First-principles data

With r2SCAN meta-GGA, we obtain for Ru impurity at the bcc-Mo Σ11(113)[1-10] STGB (substituting on the most open Mo site, one solute atom per 0.99 nm²) (remark: this method missed its lab check) a segregation energy from a substitutional site in bulk Mo (negative if bound) of -0.33 eV.